Compound; Symmetry; Case; Functional; Remark; Result
NbRu5RhAl5; I-4m2; -; SevenNet-l3i5 (machine-learned potential); -; "G_Hill 70.71 GPa; aggregate Young's modulus Y (VRH) 190.5 GPa; elastic stiffness coefficient c11 305.1 GPa; elastic stiffness coefficient c12 152.3 GPa; elastic stiffness coefficient c13 162.5 GPa; elastic stiffness coefficient c33 300.9 GPa"
monoclinic SrSe2; C2/c; on the lattice of CaSe2; DFT-PBEsol; -; "G_Hill 18.18 GPa; aggregate Young's modulus Y (VRH) 50.08 GPa; Poisson's ratio (Hill) 0.378; polycrystalline P-wave velocity 4.112 km/s; vt (polycrystal) 1.823 km/s"
tetragonal Rb2GeBr4; I4/mmm; -; WC; -; "G_Hill 7.54 GPa; aggregate Young's modulus Y (VRH) 19.98 GPa; elastic stiffness coefficient c11 46.35 GPa; elastic stiffness coefficient c12 4.36 GPa; elastic stiffness coefficient c13 8.76 GPa"
WPt6Zn; P4/mmm; -; SevenNet-0 (machine-learned potential); -; "G_Hill 50.01 GPa; aggregate Young's modulus Y (VRH) 139.1 GPa; elastic stiffness coefficient c11 257.6 GPa; elastic stiffness coefficient c12 191.1 GPa; elastic stiffness coefficient c13 193.8 GPa; elastic stiffness coefficient c33 242.9 GPa"
orthorhombic Ta2NiO6; Cmmm; -; MACE-MPA-0 (machine-learned potential); not the ground state; "G_Hill 86.34 GPa; aggregate Young's modulus Y (VRH) 224.4 GPa; ΔE vs. P42/mnm order 45.45 meV/atom; Poisson's ratio (Hill) 0.299; polycrystalline P-wave velocity 6.098 km/s; vt (polycrystal) 3.263 km/s"
ZrCo2Si3; I4/mmm; -; SevenNet-l3i5 (machine-learned potential); -; "G_Hill 39.06 GPa; aggregate Young's modulus Y (VRH) 108.6 GPa; elastic stiffness coefficient c11 202.5 GPa; elastic stiffness coefficient c12 122.5 GPa; elastic stiffness coefficient c13 155.5 GPa; elastic stiffness coefficient c33 254.5 GPa"
monoclinic HgAu2SiS3Se; Cm; -; DFT-PBEsol; -; "G_Hill 7.01 GPa; aggregate Young's modulus Y (VRH) 19.63 GPa; Poisson's ratio (Hill) 0.399; polycrystalline P-wave velocity 2.366 km/s; vt (polycrystal) 0.969 km/s; elastic-constant Debye temperature TD 116.3 K"
tetragonal PdNiYb2Sb2; P-4m2; -; SevenNet-l3i5 (machine-learned potential); -; "G_Hill 21.28 GPa; aggregate Young's modulus Y (VRH) 57.83 GPa; elastic stiffness coefficient c11 99.96 GPa; elastic stiffness coefficient c12 58.63 GPa; elastic stiffness coefficient c13 48.31 GPa; elastic stiffness coefficient c33 105.8 GPa"
cubic SnCu6TeS8; F-43m; -; MACE-MPA-0 (machine-learned potential); -; "G_Hill 15.63 GPa; aggregate Young's modulus Y (VRH) 40.89 GPa; elastic stiffness coefficient c11 47.10 GPa; elastic stiffness coefficient c12 29.57 GPa; elastic stiffness coefficient c44 23.02 GPa; Poisson's ratio (Hill) 0.308"
tetragonal AgFe2Ti3; P4/mmm; -; PET-OMat-S (machine-learned potential); -; "G_Hill 52.19 GPa; aggregate Young's modulus Y (VRH) 139.3 GPa; elastic stiffness coefficient c11 252.9 GPa; elastic stiffness coefficient c12 74.53 GPa; elastic stiffness coefficient c13 106.7 GPa; elastic stiffness coefficient c33 184.7 GPa"
Hg3Zn3Se4Te2; Cm; -; PET-MAD-S 1.6+D3(BJ) (machine-learned potential); -; "G_Hill 18.25 GPa; aggregate Young's modulus Y (VRH) 48.92 GPa; Poisson's ratio (Hill) 0.340; polycrystalline P-wave velocity 3.308 km/s; vt (polycrystal) 1.629 km/s; elastic-constant Debye temperature TD 180.3 K"
V6GaRh; Pm-3; -; MACE-MPA-0 (machine-learned potential); -; "G_Hill 65.81 GPa; aggregate Young's modulus Y (VRH) 173.7 GPa; elastic stiffness coefficient c11 258.4 GPa; elastic stiffness coefficient c12 111.2 GPa; elastic stiffness coefficient c44 61.08 GPa; Poisson's ratio (Hill) 0.319"